Computed values

We ran r2SCAN with semicore states on a Zn atom (bonded to 4 O at 1.91 to 2.03 Å) in amorphous In-Ga-Zn oxide (In:Ga:Zn = 2:1:3) (defect-free, quenched sample 4) (remark: such values missed their lab check; a learned potential made the glass) and found that its quadrupole coupling C_Q of ⁶⁷Zn is 20.7 MHz.

We ran r2SCAN on r2SCAN+rVV10 geometries on a substrate-free ZrO2 film 6 cation layers thick, cut parallel to the (101) plane of the tetragonal P42/nmc crystal (indexed using lattice constants 3.6 × 3.6 × 5.2 Å, uncoated, 1 V_O and 1 Zr-site Be per lateral cell of 45 Å², dopants confined to the outermost cation plane) (remark: not checked against measurements) and found that its solution energy (taking up wurtzite BeO and giving off monoclinic ZrO2) is 1.025 eV per Be and its change on doping in the vacuum-level step (face near the dopants minus far face) is -0.09 eV.

We ran ωB97M-V//ωB97X-D3(BJ) on the gas-phase protolysis TaF4I + HI → TaF3I2 + HF and found that its Eckart tunneling factor at the highest transition state (100 °C) is 1, its Eckart tunneling factor at the highest transition state (200 °C) is 1, its Eckart tunneling factor at the highest transition state (300 °C) is 1 and its Eckart tunneling factor at the highest transition state (400 °C) is 1.

When one substitutional Nb at a first-layer Ti site on Si/Ti-terminated TiSi2(131) (C54 structure) (crystal axes a, b, c in order of increasing length) is calculated with BEEF-vdW on rescaled rev-vdW-DF2 geometries (remark: the same calculation in rev-vdW-DF2 missed its lab check on pure metals), the substitution energy (Nb taken from solid Nb, Ti returned to solid Ti) is 0.40 eV and the segregation energy (from the like site 4.6 Å deep, negative if this site is favored) is 0.43 eV.

When Ge on Al's site next to Sc on Al's site in wurtzite AlN [P63mc] (in its lowest form at each charge) is calculated with HSE06 hybrid DFT (remark: not checked against measurements), the relaxation volume (charge +1, Fermi level at the valence band top) is 7.5 Å³, the relaxation volume (charge +1, Fermi level at the conduction band bottom) is 14.5 Å³, the slope of the formation energy with tensile biaxial strain in the (001) plane (charge +1, Fermi level at the valence band top) is -85 meV/%, the slope of the formation energy with tensile strain under uniaxial stress along [100] (charge +1, Fermi level at the valence band top, minimum over orientations) is -39 meV/% and the slope of the formation energy with tensile strain under uniaxial stress along [100] (charge +1, Fermi level at the valence band top, maximum over orientations) is -25 meV/%.

When a Ba-for-Hf substitution adjacent to a S-for-O substitution in monoclinic hafnium(IV) oxide [P21/c, #14] (charge 0, on the O site with 3 Hf at 2.04 to 2.14 Å, atom: O with 2 Hf at 1.99 to 2.02 Å and 1 Ba at 2.62 Å, 2.6 Å from the defect) is calculated with HSE06 ΔSCF on r2SCAN geometries (remark: such values missed their lab check), the core-level O 1s binding-energy shift (relative to the same site in the perfect crystal) is -0.80 eV and the core-level O 1s binding-energy shift (relative to the mean over O's sites in the perfect crystal) is -1.05 eV.

When the surface reaction between Al(CH3)3* and MoF5* giving Al(CH3)3F* and MoF4* on molybdenum (110) is calculated with RPBE//rev-vdW-DF2 (remark: this method puts whole depositions too far uphill), the reaction energy (each species adsorbed separately) is -0.47 eV.

We ran optB88-vdW//rev-vdW-DF2 on the reaction Co(tmeda)Cl2* → CoCl2* + tmeda* on Si-terminated CoSi2(111) precovered with 2.7 N(CH3)2 per nm² (1.49 nm² cell, tmeda: tetramethylethylenediamine) (remark: the same calculation in rev-vdW-DF2 missed its lab check on clean surfaces' barriers; the clean surface was searched harder than the layer; DFT didn't follow the whole path; it binds differently on the clean surface; further bonds break past the saddle) and found that its energy of the transition state less that on the clean surface, both relative to the gas is 0.54 eV.

When the etch step (*Ge)(*GeH)2GeH + Br2(g) → (*GeH)2GeHBr + *GeBr (Br2 breaking the Ge-Ge back bond) on (110) surface of germanium with every outermost atom terminated by a single hydrogen atom (supercell cross-section 1.36 nm²) is calculated with r2SCAN+rVV10, the length of the new Ge-Br bond in the product (shorter of two) is 2.37 Å and the length of the new Ge-Br bond in the product (longer of two) is 2.38 Å.

When the dissociation of adsorbed WO2Cl2 into adsorbed WO2Cl and Cl on O-covered, Si-terminated tetragonal WSi2(112) (12.1 O nm⁻²) (cell cross-section 1.24 nm^2) is calculated with rev-vdW-DF2 (remark: this method missed its lab check on clean surfaces' barriers; the surface itself rearranges; the layer rearranges into a higher form than its reference, and a lower one may exist; an adsorbed state may be short-lived; it may split as it lands; the saddle has no imaginary mode on a rigid slab; may include a further rebuilding of the surface), the activation barrier from the adsorbed reactant is 1.16 eV.

When an O atom (of a hydroxyl; neighbours In at 2.28 Å (which has 6 O), In at 2.29 Å (6 O), In at 2.45 Å (6 O); H at 0.996 Å; 1.0 Å from the defect) at interstitial H (charge -1; as a hydroxyl; nearest metals In at 2.6 Å, In at 2.8 Å, In at 2.8 Å, In at 2.8 Å and In at 2.8 Å) in indium zinc oxide (amorphous, 5 In per 1 Zn) is calculated with HSE06 ΔSCF on r2SCAN geometries (remark: a learned potential made the glass; it may ionize in a larger cell; metals trap two of the electrons, and in HSE06 such forms are almost never as stable as charge +1; includes a lasting rearrangement of the glass; without the cell's charged background, about 0.2 eV higher per unit of positive charge), the core-level O 1s binding-energy shift (relative to its element's mean in the defect-free film) is 1.13 eV.

When the gas-phase ion-pair formation e⁻ + Ru(CO)(tBu-dad) → Ru(CO)⁺ + tBu-dad⁻ + e⁻ (tBu-dad: 1,4-di-tert-butyl-1,4-diazabutadiene) is calculated with PBE0-D3(BJ)//ωB97X-D3(BJ) (remark: not checked against measurements; a ground state's spin is unsure), the thermochemical threshold energy at 0 K is 10.05 eV.

We ran ωB97M-V//ωB97X-D3(BJ) on an intermediate of the gas-phase ligand exchange TaHF4 + BH3 → TaH2F3 + BH2F (singlet, with both the old and the new bonds) (remark: not checked against measurements) and found that its enthalpy at 298 K relative to the separated reactants is -58.0 kJ/mol.

When the ligand transfer F* + SnCl4 → Cl* + SnFCl3, which hands Cl to the added Zr atom (originally bonded to 6 F) on β-ZrF4(100) bearing one additional ZrF4 unit (1.54 nm^2 surface supercell) is calculated with HSE06-D3(BJ)//r2SCAN+rVV10 (remark: not checked against measurements), the adsorption energy before reaction (negative if bound) is -0.65 eV, the reaction energy (from the separated reactants to the separated products) is 0.63 eV, the reaction energy (from the separated reactants to the adsorbed products, before desorption) is -0.52 eV and the desorption energy of the gaseous product is 1.15 eV.

When a freestanding 1.85-nm-thick (111)-oriented thin film of tetragonal titanium monoaluminide [P4/mmm, #123] (8 atomic monolayers, 300 K, J ∥ [1-10], 4-atom cell indexing) is calculated with RPBE on rescaled r2SCAN geometries (remark: not checked against measurements; a lower magnetic state may have been missed; functionals differ widely on its moments), the ballistic conductance per width is 12.3 G₀/nm, the ballistic conductance per cross-sectional area is 0.508 ×10¹⁵ S/m², the ratio to the bulk's ballistic conductance per area is 0.603, the ratio to the bulk's conductivity (at the same constant relaxation time) is 0.429 and the share of the ballistic conductance in the majority spin channel is 47 %.

When the elementary step Co(CH2CHCH2)(CO)3* → Co(CH2CHCH)(CO)3* + H* on CoSi(100) (Co/Si termination, CH3 precoverage 5.1 nm⁻²) (cell cross-section 1.56 nm^2) is calculated with rev-vdW-DF2, the C-H distance in the transition state (breaking bond) is 1.47 Å, the magnitude of the transition state's imaginary frequency (rigid slab) is 503 cm-1, the net Bader charge on the adsorbate in the transition state is -0.73 e and the zero-point correction to the forward barrier is -0.11 eV.

When a C atom (in a molecule with no bond to the surface; bonded to 2 H, N and C; one of 2 alike) of intact adsorbed tetramethylethylenediamine on α-cristobalite SiO2(101) with 4.9 single silanols per nm² (coverage 0.61 per nm²) is calculated with PBEsol ΔSCF on r2SCAN+rVV10 geometries (remark: its lab check passed, but had no case like this), the core-level C 1s binding energy (from the vacuum level of the adsorbate-free surface, calibrated to one measured line) is 292.01 eV.

We ran r2SCAN meta-GGA on interstitial C in Re [P63/mmc] (most stable site, C next to 6 Re) (remark: rough, from a coarse k-mesh) and found that its relaxation volume is 6.5 Å³.

When an As-for-N substitution adjacent to a Fe-for-Ga substitution in wurtzite gallium mononitride (charge -1, spin 2, about C1 symmetry, nucleus: As with 3 Ga at 2.26 Å and 1 Fe at 2.31 Å, part of the defect, 2.31 Å from the atom with the most spin) is calculated with r2SCAN on HSE06 geometries, the quadrupole coupling eQVzz/h of ⁷⁵As is -30.8 MHz and the net spin on the atom (in its Voronoi cell) is 0.070 electrons.

We ran r2SCAN+rVV10 on the etch step *ZnBr + HBr(g) → *ZnBr-Br + H (on 1 S), where Br is shared with Zn (HBr splitting its H-Br bond; once the site has reacted with 1 HBr) on clean ZnS(110) in the B3 (zinc-blende) structure (1.22 nm^2 surface supercell) (remark: the saddle covers only a later part of the step) and found that its zero-point correction to the activation barrier (from the start of the path) is 0.02 eV and its zero-point correction to the transition-state energy (relative to the separated reactants) is 0.09 eV.

We ran r2SCAN with semicore states on a Zn atom (bonded to 4 O at 1.87 to 2.01 Å) in a-InGaZnO (In:Ga:Zn = 1:1:2) (defect-free quenched configuration #7) (remark: such values missed their lab check; a learned potential made the glass) and found that its quadrupole coupling C_Q of ⁶⁷Zn is -23.4 MHz.

When As on S's site in Zn4SeS3 [P-43m] (an ordered alloy) is calculated with DD-RSH-CAM (remark: this method missed its lab check on levels), the emission width at 300 K (electron capture at charge 0) is 0.42 eV.

When In–O bond cleavage in In(OH)2(H2O)-OIn(OH)2(H2O) (a cluster model of In2O3) by HCl in aqueous solution (3 additional explicit water molecules, 1 M preassociated etchant, incoming ligand binds to the metal first) is calculated with LC-ωPBE-D3(BJ)/SMD//B3LYP-D4 (remark: this method missed its lab check; includes the metal's uptake of water; the metal may hold too few waters; forms with a further bridge, which can be much lower, were left out), the Gibbs energy of the reactant complex relative to the separated reactants (25 °C) is -101.4 kJ/mol, the Gibbs energy of the first transition state relative to the separated reactants (In-Cl forms, 25 °C) is -78.6 kJ/mol, the Gibbs energy of the intermediate relative to the separated reactants (with the bond whole and a new group other than water on the metal, 25 °C) is -116.1 kJ/mol, the Gibbs energy of the second transition state relative to the separated reactants (In-O breaks, 25 °C) is -85.3 kJ/mol and the Gibbs energy of the product complex relative to the separated reactants (25 °C) is -90.7 kJ/mol.

We ran LAK ΔSCF on r2SCAN geometries on a Ga atom (neighbours O at 1.81, 1.83, 1.83 and 1.85 Å; nearest metal Ga at 2.99 Å; 2.44 Å from the defect) at interstitial H (charge +1; as a hydroxyl; nearest metals Ga at 2.4 Å, In at 2.6 Å, In at 2.7 Å, In at 3.0 Å and Ga at 3.1 Å) in indium gallium oxide (amorphous, 1 In per 2 Ga) (remark: not checked against measurements; a learned potential made the glass; without the cell's charged background, about 0.2 eV higher per unit of positive charge) and found that its core-level Ga 2p binding-energy shift (relative to its element's mean in the defect-free film) is 0.65 eV.